Calculated properties

RPBE//r2SCAN+rVV10 run on H-covered Si(001)-(2×1) with unrebonded SB step edges, apart from the reacting sites, reaction SiH2Cl* + H* → SiH2* + HCl(g) (elimination from an adsorbed fragment; the group's Cl leaves with the other site's H) at two neighbouring atoms of a step's edge (Si-SiH2Cl and Si-H), 4.73 nm² supercell (remark: not checked against measurements) finished: ΔEr at the best site identified, products at infinite separation = 1.54 eV
rev-vdW-DF2 run on surface reaction CH3C(O)2CHC(CH3)O(ads) + O(ads) → CH3C(O)2CHC(CH2)O(ads) + OH(ads) on Ru(10-11) (remark: not checked against measurements) finished: reaction energy for separately adsorbed reactants and products = 0.09 eV
rev-vdW-DF2//r2SCAN+rVV10 run on a-Al2O3 (7.2 OH/nm²), reaction OH* + OctPO3H2 → C8H18O3P* + H2O (OctPO3H2 = octylphosphonic acid), surface cell area 2.22 nm² (remark: not checked against measurements; one patch of a glass that a learned potential made; the path is probably at a poor site; the slab has a lower form) finished: net reaction energy with reactants and products at infinite separation and the surface annealed = -1.17 eV
optB88-vdW//rev-vdW-DF2 run on Al(CH3)2I(ads) → Al(CH3)2(ads) + I(ads) on the Mo(111) surface (remark: this method puts whole depositions too far uphill) finished: reaction energy for separately adsorbed reactants and products = -0.46 eV